[binary-encounter-Bethe (BEB) theory on Hartree-Fock orbitals with an ωB97M-V threshold] gaseous Te(CF3)2, name: bis(trifluoromethyl)tellurium (remark: this method missed its lab check): peak value of the total electron ionisation cross-section Q_ion = 12.0 Å²
[PBE0-D3(BJ)//ωB97X-D3(BJ)] gas-phase dissociation BCl2(hmds) → BCl(hmds) + Cl, hmds: bis(trimethylsilyl)amido (remark: not checked against measurements): BDE(0 K) = 4.86 eV
[PBEsol on rescaled r²SCAN geometries] tetragonal CuAl₂ (copper dialuminide) (space group I4/mcm), freestanding 1.12 nm thick membrane with (101) surface orientation, made, 18 atomic layers, both faces Al-terminated and cut 0.34 Å above the next Cu layer, with 4.3 N atoms/nm² adsorbed in an ordered layer on the top face, 300 K, current along [010] (remark: not checked against measurements; partly reconstructed from the ideal cut): Sharvin conductance per unit width with EF shifted by -0.2 eV = 7.36 G₀/nm, Sharvin conductance per unit width with EF shifted by -0.1 eV = 6.72 G₀/nm, Sharvin conductance per unit width with EF shifted by +0.1 eV = 6.26 G₀/nm, Sharvin conductance per unit width with EF shifted by +0.2 eV = 5.85 G₀/nm
[PBEsol ΔSCF on HSE06 geometries] Al₀.₂₅Ga₀.₇₅N/GaN(0001) with the Al₀.₂₅Ga₀.₇₅N coherently strained to the substrate, N atom (bonded to 1 Al at 1.89 Å and 3 Ga at 1.95 to 1.96 Å; 3.3 Å from the defect's centre; 4.1 Å into the Al0.25Ga0.75N from the interface at the N face (000-1) of GaN) at an N vacancy (charge 0; spin moment 1 μB; 4.1 Å into the Al0.25Ga0.75N from the interface at the N face (000-1) of GaN) in a stack (remark: atoms' shifts narrowly missed their lab check; one small model of the interface; the alloy is an ordered stand-in; the mean of any spin-split line): N 1s chemical shift relative to the same atom in the absence of the defect = -0.17 eV
[r²SCAN+rVV10] Mo(110) with no preadsorbed species, band of the rock of NH2 bonded to two Mo (mixed with the twist of NH2 bonded to two Mo; 2 modes per cell) at the reacting site after the step N2H4 → NH2* + NH2* (N2H4 dissociates at its N-N bond), 1.1 nm² cell (remark: the product may have lower forms): share of the assigned vibration in the band = 74 %
[DD-PBE0 on HSE06 geometries] hafnon (hafnium orthosilicate), Ti_{Hf}–P_{Si} center, charge 0, spin 1/2, about C2v symmetry, nucleus: Ti with 8 O at 2.08 to 2.63 Å, part of the defect and with the most spin (remark: not checked against measurements): CQ(⁴⁷Ti) = -44.9 MHz
[r2SCAN] zinc-blende gallium(III) phosphide (space group F4̄3m), interstitial chlorine diffusion, path: the lowest for long-range travel, charge -1 (remark: a rival form or path lies close; not checked against measurements): energy barrier to migration with the cell volume changed hydrostatically by -1.5% = 0.637 eV, energy barrier to migration with the cell volume changed hydrostatically by +1.5% = 0.615 eV, diffusion barrier with -2% equibiaxial strain applied in the (001) plane (most favourable orientation) = 0.592 eV, diffusion barrier with +2% equibiaxial strain applied in the (001) plane (most favourable orientation) = 0.577 eV, migration energy at -1% strain under uniaxial stress along [110], most favorable orientation = 0.572 eV, migration energy at +1% strain under uniaxial stress along [110], most favorable orientation = 0.549 eV
[LAK on r²SCAN geometries] amorphous In-Ga-Zn-O (In:Ga:Zn = 1:2:1), O atom (bonded to 1 In, 2 Ga and 1 Zn at 1.94 to 2.10 Å) (the higher in coupling of 2 such), defect-free, quenched sample 8 (remark: such values missed their lab check; a learned potential made the glass; the sign means little, as η is near 1): ¹⁷O quadrupole coupling constant (C_Q) = 2.07 MHz
[transition-state theory on r²SCAN+rVV10 with rev-vdW-DF2's prefactor] lone F ad-atom directly on RuO₂(110), with no layer in between (remark: this method missed its lab check on barriers; the slab's magnetism may be an artefact): per-path rate constant for hopping in the direction with the second-lowest barrier at 25 °C = 2.4e-38 s⁻¹, per-path rate constant for hopping in the direction with the second-lowest barrier at 100 °C = 2.9e-28 s⁻¹, per-path rate constant for hopping in the direction with the second-lowest barrier at 250 °C = 8.6e-17 s⁻¹, per-path rate constant for hopping in the direction with the second-lowest barrier at 400 °C = 2e-10 s⁻¹
[PBEsol on HSE06 geometries] cubic Y2O3 (space group Ia-3), Hf on Y's site next to a vacancy of O, charge 0, spin 1/2, on the Y site with 6 O at a mean 2.28 Å, about C1 symmetry, nucleus: O with 4 Y at 2.23 to 2.31 Å, 2.31 Å from the atom with the most spin: ¹⁷O hyperfine coupling (Axx + Ayy + Azz)/3 = -8.85 MHz, ¹⁷O anisotropic HFCC A_aniso (A∥ = A_iso + 2A_aniso) = -2.73 MHz, quadrupolar coupling constant χ of oxygen-17 = -1.08 MHz, local spin population from Voronoi analysis = 0.056 electrons
[HSE06] an O vacancy in amorphous In-Hf-Zn oxide (In:Hf:Zn = 3:1:2), mean over 3 sites with 4 In around the O site (remark: a learned potential made the glass; not checked against measurements; the RPA puts such levels lower in energy; some of its traps are shallow in r2SCAN, and may ionise in a larger cell; leaves out sites that trap nothing; at some sites another trap is over 1 eV lower): (+2/0) charge transition level below the conduction band minimum, after any downhill hop in each charge state = 0.00 eV, +2/0 transition level below the conduction band, with both charges kept at one site = 0.39 eV
[PBEsol] supported cluster of 2 zinc atoms on bare β-Mo₂N(001), lowest heaped or upright form: minimum Zn-Zn interatomic distance in the cluster = 2.52 Å, d_min(Mo_surf) = 2.66 Å, cluster net charge from Bader analysis = -0.10 e, μ_spin(cluster), Hirshfeld = 0.0 Bohr magnetons, binding energy of the cluster to the surface, relative to the free cluster in the same frozen geometry (positive if bound) = 2.19 eV
[r2SCAN] O vacancy in the interfacial region of orthorhombic Hf₀.₅Zr₀.₅O₂(100) on amorphous Al₂O₃, 5.9 Å into the orthorhombic Hf0.5Zr0.5O2 from interface 1, at a site bonded to 1 Hf + 2 Zr, Fermi level at the VBM of orthorhombic Hf0.5Zr0.5O2, against O2 molecules (remark: one site in one model; not checked against measurements): defect formation energy in charge state +1 = 3.25 eV, defect formation energy in charge state 0 = 6.62 eV, defect formation energy in charge state -1 = 10.86 eV, defect formation energy in charge state -2 = 15.07 eV
[r²SCAN on r²SCAN+rVV10 geometries] amorphous LaAlO3, reaction Al-O + H2S → Al-SH + H-O of one molecule with one Al-O bond, at one 1.78 Å bond picked as typical, with the attacked Al bonded to 4 O, and the leaving O to 2 Al and 2 La at angles of 95°, 100° and 135° to the bond (remark: the same calculation in r2SCAN+rVV10 missed its lab check on reaction energies; a learned potential made the glass; other bonds change too; the search is unsure in glasses with a metal; the molecule falls apart with no barrier; includes a lasting rearrangement of the glass): reaction energy ΔE referenced to the isolated molecule and the bare glass, negative if favorable = 2.94 eV
[r²SCAN+rVV10//rev-vdW-DF2] Si₃H₈(ads) → SiH₃SiH₂SiH₂(ads) + H(ads) on NbSi₂(101̄2) (Si termination, I precoverage 5.2 nm⁻²), 1.53 nm² cell (remark: not checked against measurements; an adsorbed state may be short-lived; the layer rearranges into a higher form than its reference, and a lower one may exist): reaction energy relative to isolated adsorbed species, without coadsorbate interactions = -0.66 eV
[r²SCAN+rVV10] bare TiO₂ anatase (001), etch step Cl2(g) → Cl (on 1 O and 1 Ti) + Cl (on 1 Ti), with the surface's Ti-O parted (Cl2 breaking its Cl-Cl bond), 1.28 nm² cell (remark: not checked against measurements; the surface is metastable, as it has a lower form): energy change from the separated reactants to the product = -1.28 eV
[PBEsol on HSE06 geometries] antiferrodistortive strontium titanium oxide, Pd_{Ti} center, charge -2, spin 1, about Ci symmetry, nucleus: Ti with 6 O at 1.80 to 2.02 Å, 3.89 Å from the atom with the most spin, mean of 2 alike (remark: some of the distortion may be the host's own): local spin population from Voronoi analysis = 0.035 electrons
[PBEsol on r²SCAN+rVV10 geometries] short-circuited Ru/wz-Al₀.₆₇Sc₀.₃₃N/Ru heterostructure with all layers (0001)-oriented, 8 cation planes thick, ordered alloy with zigzag chains of the rarer cation, hcp Ru strained to fit the film, abrupt single-domain model, with 1 N added for each outermost cation at its top interface, at the top electrode (remark: the same calculation in r2SCAN+rVV10 missed its lab check; includes any change in the interface's bonding): Φn(P away from electrode) − Φn(P toward electrode) = 0.41 eV
[r2SCAN] monoclinic gallia, Sn_{Ga}–Fe_{Ga} center, in its lowest form at each charge (remark: the supercell may bias an open shell's anisotropy; not checked against measurements): minimum principal component of the elastic dipole tensor, charge state +1, Fermi level at the valence band maximum (positive for expansion) = 7.8 eV, elastic dipole tensor, middle principal component, q = +1, EF at VBM, positive if the defect expands the lattice = 9.7 eV, maximum principal elastic dipole, charge +1, EF − E_VBM = 0 (positive for expansion) = 10.6 eV
[PBEsol on HSE06 geometries] wurtzite aluminium nitride, Nᵢ–Nᵢ center, charge +1, spin 1/2, about C1 symmetry, nucleus: Al with 4 N at 1.85 to 1.88 Å, 2.91 Å from the atom with the most spin (remark: the isotropic part lacks core polarization): ²⁷Al Fermi contact coupling A_iso = 21.2 MHz, b(²⁷Al) = (A∥ − A_iso)/2 = 2.27 MHz
[r2SCAN] amorphous In-Zn-O with In:Zn = 5:1, In atom (neighbours O at 2.08, 2.23, 2.24, 2.28 and 2.38 Å; H at 1.76 Å; nearest metal In at 3.06 Å; 1.76 Å from the defect) at interstitial H (charge -1; as H on metal; nearest metals In at 1.8 Å, In at 1.9 Å, In at 2.1 Å, Zn at 3.1 Å and In at 3.4 Å) (remark: not checked against measurements; a learned potential made the glass; the structure isn't a minimum in HSE06; usually not the lowest form at this charge; without the cell's charged background, about 0.2 eV higher per unit of positive charge; with the core hole its sign may differ): initial-state contribution to the In 1s binding energy shift from the average over In atoms in the defect-free film = 0.41 eV, defect-induced initial-state shift in the In 1s binding energy of the same atom = -0.16 eV
[RPBE//rev-vdW-DF2] the reaction CN* → C* + N* on Rh(100) (remark: not checked against measurements): reaction energy relative to isolated adsorbed species, without coadsorbate interactions = -0.42 eV
[transition-state theory with Eckart tunneling on r²SCAN-D4//ωB97X-D3(BJ)] gas-phase Ir(Me-amd)(CO)₂ + O -> Ir(CH₃NC(CH₃)NCH₂)(CO)₂ + OH, Me-amd: N,N'-dimethylacetamidinate (remark: not checked against measurements; in ωB97M-V at 300 °C it's limited by collisions, so only an upper bound; overstated, as the saddle lies below the reactants; the pair may be trapped as a complex): log10 of the bimolecular rate constant in cm³/(molecule·s) at 100 °C (high-pressure limit) = -9.2, log10 of the bimolecular rate constant in cm³/(molecule·s) at 200 °C (high-pressure limit) = -9.2, log10 of the bimolecular rate constant in cm³/(molecule·s) at 300 °C (high-pressure limit) = -9.2, log10 of the bimolecular rate constant in cm³/(molecule·s) at 400 °C (high-pressure limit) = -9.1
[LDA] antipolar orthorhombic HfO₂ (Pbca) with 3.12 cat.% Al, 3.12 cat.% Y and charge-compensating oxygen vacancies (1.56% of O sites), stress-free, one quasi-random Hf30AlYO63 cell (remark: not checked against measurements): pseudocubic short-axis length = 4.952 Å, intermediate pseudocubic lattice constant = 5.010 Å, longest edge of the pseudocubic cell = 5.170 Å